Relaxed structures from a DFT study of Pb on Ga's site in GaN (P63mc)

They can include metastable forms, forms that only their symmetry keeps from distorting, and reference structures, such as a clean host or a free molecule. Many lattices were held, and may come from another functional. Learned potentials proposed many of the starting structures, and made any amorphous part.

A supercell with the defect (77 Ga, 78 N and 1 Pb atoms, charge -1), relaxed in r2SCAN:
156
Lattice="11.1438 -2.7574 5.1846 -1.592 -8.2721 10.3692 6.3679 -5.5148 -10.3692" pbc="T T T"
N 7.956 -6.432 -8.413
Ga 6.381 -7.411 -7.784
N 12.708 -7.37 -5.863
N 6.36 -7.357 -5.823
N 9.54 -7.353 -5.826
N 4.775 -4.598 -5.31
Ga 6.376 -9.197 -5.19
Ga 7.948 -6.43 -5.185
Ga 11.137 -6.439 -5.182
Ga 4.773 -6.476 -5.097
N 15.919 -9.525 -3.372
N 6.382 -9.2 -3.239
N 9.546 -9.197 -3.231
N 12.732 -9.191 -3.236
N 4.767 -6.498 -3.151
N 7.932 -6.433 -3.227
N 11.07 -6.434 -3.232
N 6.411 -3.655 -3.146
N 3.129 -3.649 -3.15
Ga 4.769 -4.602 -2.666
Ga 14.309 -10.163 -2.606
Ga 4.778 -10.097 -2.613
Ga 7.96 -10.121 -2.591
Ga 11.142 -10.11 -2.595
Ga 6.368 -7.373 -2.563
Ga 9.514 -7.358 -2.592
Ga 12.672 -7.337 -2.604
Ga 7.976 -4.601 -2.564
Pb 15.922 -7.35 -2.532
N 6.395 -12.882 -0.677
N 4.78 -10.08 -0.676
N 4.773 -4.6 -0.666
N 7.961 -10.115 -0.637
N 11.148 -10.107 -0.641
N 14.329 -10.11 -0.644
N 3.174 -7.358 -0.615
N 6.377 -7.356 -0.618
N 9.546 -7.36 -0.638
N 12.734 -7.348 -0.641
N 7.973 -4.601 -0.618
N 11.145 -4.597 -0.642
N 3.188 -1.83 -0.617
Ga 4.823 -11.922 -0.055
Ga 7.965 -11.953 0.006
Ga 11.146 -11.947 -0.004
Ga 14.325 -11.948 -0.011
Ga 3.187 -9.2 0.001
Ga 6.371 -9.193 0.015
Ga 9.553 -9.194 0.003
Ga 12.743 -9.185 0
Ga 4.775 -6.428 -0.011
Ga 7.963 -6.439 0.012
Ga 11.138 -6.439 -0.005
Ga 3.191 -3.683 -0.014
Ga 6.358 -3.685 -0.024
Ga 1.59 -0.915 0.001
Ga 14.293 -6.418 0.088
N 5.078 -11.782 1.812
N 14.328 -11.95 1.935
N 11.163 -11.943 1.944
N 11.135 -6.44 1.946
N 3.191 -3.677 1.948
N 6.363 -3.683 1.929
N 9.551 -14.703 1.956
N 8.034 -11.946 1.956
N 3.192 -9.206 1.957
N 9.561 -9.186 1.955
N 12.738 -9.19 1.958
N 6.408 -9.136 1.961
N 1.602 -6.452 1.965
N 4.776 -6.43 1.95
N 7.972 -6.422 1.955
N 9.56 -3.669 1.956
Ga 6.434 -12.851 2.587
Ga 9.591 -12.87 2.601
Ga 12.746 -12.862 2.574
Ga 4.827 -10.073 2.587
Ga 7.97 -10.108 2.589
Ga 11.147 -10.109 2.593
Ga 14.31 -10.13 2.624
Ga 3.194 -7.367 2.59
Ga 12.714 -7.357 2.623
Ga 6.38 -7.322 2.597
Ga 9.55 -7.348 2.597
Ga 1.617 -4.619 2.592
Ga 4.776 -4.595 2.587
Ga 7.955 -4.588 2.569
Ga 11.157 -4.601 2.572
Ga 6.359 -1.851 2.569
Ga 3.182 -1.839 2.589
N 6.371 -12.862 4.55
N 12.739 -12.841 4.511
N 1.589 -10.117 4.544
N 4.782 -10.118 4.549
N 7.961 -10.11 4.547
N 11.139 -10.106 4.546
N 3.187 -7.365 4.545
N 6.365 -7.351 4.548
N 9.549 -7.347 4.549
N 1.6 -4.602 4.545
N 4.77 -4.6 4.543
N 7.935 -4.605 4.507
N 11.171 -4.61 4.51
N 14.33 -15.623 4.568
N 9.562 -12.871 4.553
N 12.728 -7.364 4.568
Ga 12.689 -14.683 5.128
Ga 9.554 -3.726 5.129
Ga 7.968 -11.95 5.188
Ga 11.149 -11.945 5.193
Ga 3.185 -9.206 5.184
Ga 6.369 -9.189 5.186
Ga 9.549 -9.187 5.187
Ga 12.731 -9.198 5.201
Ga 1.598 -6.438 5.18
Ga 4.773 -6.437 5.184
Ga 7.955 -6.429 5.189
Ga 11.144 -6.434 5.197
Ga 3.183 -3.676 5.184
Ga 6.365 -3.678 5.174
Ga 4.81 -11.934 5.275
N 12.439 -14.541 6.996
N 7.96 -11.947 7.141
N 11.111 -11.891 7.142
N 3.182 -9.198 7.143
N 6.358 -9.202 7.139
N 9.538 -9.181 7.137
N 7.923 -6.485 7.138
N 11.176 -6.493 7.145
N 1.598 -6.438 7.128
N 4.768 -6.436 7.138
Ga 9.549 -12.867 7.768
Ga 12.694 -12.829 7.767
Ga 1.582 -10.093 7.806
Ga 4.775 -10.101 7.807
Ga 7.955 -10.11 7.775
Ga 11.128 -10.081 7.782
Ga 0.006 -7.356 7.755
Ga 3.181 -7.357 7.775
Ga 6.348 -7.376 7.778
Ga 9.546 -7.348 7.77
N 7.96 -10.109 9.73
N 11.141 -10.102 9.734
N 3.19 -7.351 9.725
N 6.365 -7.358 9.731
N 9.552 -7.351 9.727
N 4.776 -10.101 9.753
Ga 7.967 -11.945 10.373
Ga 11.145 -11.947 10.358
Ga 3.183 -9.183 10.379
Ga 6.371 -9.193 10.379
Ga 9.549 -9.187 10.37
N 11.145 -11.944 12.304
N 6.37 -9.196 12.329
N 9.551 -9.187 12.322
Ga 7.965 -10.108 12.975

A supercell with the defect (77 Ga, 78 N and 1 Pb atoms, charge +1), relaxed in r2SCAN:
156
Lattice="11.1438 -2.7574 5.1846 -1.592 -8.2721 10.3692 6.3679 -5.5148 -10.3692" pbc="T T T"
N 7.958 -6.431 -8.416
Ga 6.366 -7.352 -7.772
N 9.541 -7.355 -5.825
N 12.7 -7.361 -5.831
N 6.366 -7.346 -5.824
N 4.767 -4.601 -5.793
Ga 6.379 -9.186 -5.197
Ga 4.773 -6.441 -5.17
Ga 7.958 -6.44 -5.171
Ga 11.122 -6.434 -5.182
N 6.383 -9.18 -3.245
N 9.554 -9.19 -3.232
N 12.736 -9.191 -3.234
N 15.917 -9.189 -3.233
N 4.776 -6.437 -3.224
N 7.963 -6.432 -3.225
N 11.14 -6.434 -3.233
N 3.182 -3.68 -3.225
N 6.368 -3.677 -3.227
Ga 4.777 -10.069 -2.659
Ga 7.966 -10.108 -2.598
Ga 11.145 -10.11 -2.593
Ga 14.32 -10.115 -2.591
Ga 9.551 -7.354 -2.589
Ga 12.724 -7.356 -2.59
Ga 6.373 -7.344 -2.593
Ga 4.777 -4.595 -2.592
Ga 7.96 -4.592 -2.592
Ga 15.872 -7.378 -2.537
N 6.522 -12.954 -0.7
N 4.777 -9.933 -0.7
N 7.959 -10.112 -0.639
N 11.147 -10.109 -0.64
N 14.328 -10.106 -0.641
N 9.553 -7.352 -0.637
N 12.736 -7.351 -0.64
N 3.173 -7.32 -0.642
N 6.38 -7.324 -0.641
N 4.784 -4.596 -0.64
N 7.963 -4.589 -0.642
N 11.147 -4.6 -0.644
N 3.206 -1.86 -0.642
Pb 4.775 -11.948 -0.007
Ga 8.035 -11.943 0.008
Ga 11.165 -11.945 0.002
Ga 14.328 -11.943 -0.012
Ga 9.562 -9.186 0.002
Ga 12.736 -9.187 0.001
Ga 6.411 -9.134 0.009
Ga 4.779 -6.425 0.001
Ga 7.972 -6.418 0.001
Ga 11.145 -6.436 0.001
Ga 14.319 -6.433 0.014
Ga 3.194 -3.692 0
Ga 6.372 -3.677 -0.001
Ga 9.556 -3.682 -0.013
Ga 1.623 -0.983 0.007
N 14.315 -11.936 1.94
N 9.548 -3.693 1.939
N 9.545 -14.704 1.951
N 7.96 -11.949 1.954
N 11.144 -11.946 1.955
N 3.185 -9.192 1.953
N 6.367 -9.194 1.955
N 9.549 -9.193 1.954
N 12.73 -9.187 1.952
N 1.589 -6.432 1.955
N 4.776 -6.437 1.953
N 7.96 -6.439 1.952
N 11.142 -6.435 1.954
N 3.184 -3.679 1.951
N 6.366 -3.678 1.952
N 4.774 -11.95 2.133
Ga 6.412 -12.891 2.648
Ga 9.56 -12.869 2.596
Ga 12.733 -12.865 2.587
Ga 4.775 -10.062 2.648
Ga 7.964 -10.109 2.602
Ga 11.143 -10.108 2.594
Ga 14.32 -10.098 2.59
Ga 9.552 -7.354 2.593
Ga 12.732 -7.351 2.595
Ga 3.181 -7.345 2.594
Ga 6.369 -7.347 2.597
Ga 1.591 -4.592 2.589
Ga 4.773 -4.597 2.591
Ga 7.952 -4.603 2.586
Ga 11.142 -4.599 2.586
Ga 3.186 -1.846 2.595
Ga 6.356 -1.842 2.585
N 14.174 -15.711 4.483
N 9.551 -12.867 4.548
N 12.738 -12.869 4.546
N 1.598 -10.114 4.545
N 11.142 -10.109 4.547
N 3.186 -7.356 4.542
N 6.363 -7.363 4.547
N 9.551 -7.355 4.546
N 12.733 -7.343 4.547
N 1.595 -4.593 4.538
N 4.77 -4.601 4.543
N 7.936 -4.621 4.54
N 11.142 -4.589 4.545
N 6.378 -12.871 4.577
N 4.775 -10.103 4.578
N 7.959 -10.111 4.551
Ga 12.66 -14.702 5.19
Ga 4.775 -11.951 5.194
Ga 7.967 -11.943 5.202
Ga 11.137 -11.943 5.188
Ga 14.286 -11.889 5.191
Ga 3.178 -9.186 5.198
Ga 6.374 -9.192 5.204
Ga 9.551 -9.191 5.19
Ga 12.723 -9.176 5.187
Ga 7.951 -6.452 5.188
Ga 1.6 -6.428 5.171
Ga 4.776 -6.437 5.184
Ga 11.14 -6.439 5.186
Ga 3.184 -3.678 5.184
Ga 6.355 -3.685 5.184
Ga 9.518 -3.741 5.191
N 12.734 -14.707 7.136
N 7.963 -11.944 7.148
N 11.147 -11.949 7.139
N 3.183 -9.19 7.145
N 6.372 -9.192 7.15
N 9.554 -9.19 7.143
N 1.61 -6.427 7.123
N 4.782 -6.432 7.135
N 7.963 -6.436 7.139
N 11.142 -6.429 7.138
Ga 0.035 -7.372 7.71
Ga 9.552 -12.869 7.776
Ga 12.734 -12.867 7.782
Ga 1.598 -10.118 7.777
Ga 4.777 -10.111 7.777
Ga 7.964 -10.107 7.786
Ga 11.143 -10.11 7.78
Ga 3.198 -7.351 7.773
Ga 6.37 -7.352 7.777
Ga 9.554 -7.352 7.779
N 4.779 -10.113 9.728
N 7.965 -10.107 9.743
N 11.146 -10.111 9.738
N 3.219 -7.358 9.727
N 6.377 -7.35 9.726
N 9.557 -7.351 9.738
Ga 11.145 -11.959 10.356
Ga 3.193 -9.195 10.369
Ga 6.363 -9.186 10.356
Ga 9.556 -9.189 10.37
N 11.147 -11.966 12.309
N 6.35 -9.184 12.309
N 9.552 -9.19 12.355
Ga 7.924 -10.129 12.893
